compound	space group	system	functional	remark	result
niobium selenide (Nb2Se3)	P21/m, #11	(010) slab, 6.9 Å slab	r²SCAN	-	density of states within about 0.2 eV of the Fermi energy 0.389 states/eV per atom
ordered Cs0.5K0.5Cl	P4/mmm, #123	-	rSCAN	doubtful: it includes the strain energy of another functional's geometry	mixing energy relative to KCl and CsCl in the Fm-3m structure 47.06 meV/atom